When InGa2AlAs4 (Pmm2, orthorhombic) (-0.8% (001) biaxial strain) is calculated with HSE06, the lowest optical phonon frequency at Γ (imaginary shown as negative) is 57.30 cm⁻¹. When SOBr2 (P21/m, monoclinic) is calculated with PBEsol+D3 (remark: doubtful: it relaxed to a cell whose proportions differ from the given one's by over 8%), the lowest optical phonon frequency at Γ (imaginary shown as negative) is 35.13 cm⁻¹. We ran PBEsol on Ta2HfMoP4 (P3m1, trigonal) and found that its lowest optical phonon frequency at Γ (imaginary shown as negative) is 99.76 cm⁻¹. When Ir2Si3 (P-3m1, trigonal) is calculated with PET-OMat-S (machine-learned potential), the lowest optical phonon frequency at Γ (imaginary shown as negative) is 79.62 cm⁻¹.